Br2Cs3FHRb (Pm, #6)
functional: HSE06
remark: doubtful: it includes the strain energy of another functional's geometry
ΔE_mix vs. P2/m Rb4HFBr2 and P2/m Cs4HFBr2: 5.542 meV per atom

Br2CsFHRb3 (Pm, #6)
functional: HSE06
remark: doubtful: it includes the strain energy of another functional's geometry
ΔE_mix vs. P2/m Rb4HFBr2 and P2/m Cs4HFBr2: 2.283 meV per atom